NaEuCu₂F₈ (I422, no. 97) by r2SCAN => mass-specific isochoric heat capacity at 298 K 0.570 kJ/(kg K)
Cd₄BeSe₅ (I-4, no. 82), free carriers (electrons) by r2SCAN + SOC => thermoelectric power (TEP) at 900 K with doping of 1e+18 per cubic centimetre -384 μV K⁻¹, thermoelectric power (TEP) at 900 K with doping of 1e+19 per cubic centimetre -197 μV K⁻¹, thermoelectric power (TEP) at 900 K with doping of 1e+20 per cubic centimetre -69 μV K⁻¹
Sr6BiAl(BO3)6 (R-3), at 600 K by r2SCAN => cubic anharmonic force as a percentage of the harmonic force at classical thermal displacements 19, percentage contribution of four-phonon processes to the scattering of heat-carrying phonons 20, percentage contribution of tunneling to thermal conductivity 53
Si(PO₄)(OH) (C2/c, no. 15), free carriers (electrons) by r2SCAN + SOC => thermoelectric power (TEP) at 300 K with doping of 1e+18 per cubic centimetre -399 μV K⁻¹, thermoelectric power (TEP) at 300 K with doping of 1e+19 per cubic centimetre -209 μV K⁻¹, thermoelectric power (TEP) at 300 K with doping of 1e+20 per cubic centimetre -66 μV K⁻¹
GeTaF₇ (P2₁, no. 4) by r2SCAN+rVV10 => average volume per atom 13 A^3/atom
CaTa₂O₆ (C2/m, no. 12), temperature: 600 K by r2SCAN => lattice thermal conductivity κL 3.9 W/(m·K), isotopically pure lattice thermal conductivity 3.9 W/(m·K), lattice thermal conductivity including grain-boundary scattering (100 nm grains) 3.1 W/(m·K), phonon thermal diffusivity 1.4 mm²/s, volumetric specific heat at constant volume 2.76 MJ/(m³ K), heat-capacity-weighted anharmonic linewidth (% of frequency) 4.0
Bi2MgO6 (P42/mnm), electrons by r2SCAN + SOC (remark: The undoped crystal's own electrons and holes change the coefficient by 10 μV/K or more up to 10¹⁸ per cm³ at 300 K, up to 10¹⁹ at 600 K and up to 10¹⁹ at 900 K, and the second set's often at heavier doping and lower temperature too. Those values hang on the gap, and on giving electrons and holes the same relaxation time. r2SCAN usually makes a gap too narrow. HSE06 gives these bands a gap of 1.09 eV) => thermoelectric power (TEP) at 300 K with doping of 1e+18 per cubic centimetre -235 μV K⁻¹, thermoelectric power (TEP) at 300 K with doping of 1e+19 per cubic centimetre -111 μV K⁻¹, thermoelectric power (TEP) at 300 K with doping of 1e+20 per cubic centimetre -31 μV K⁻¹
Zn4TeSe2S (I-42m) by r2SCAN + SOC => S (undoped, τ ∝ 1/DOS, 900 K) -988 μV K⁻¹